* EuZnGeS4 [Fddd]: PBE spin moment of Eu 6.72 μB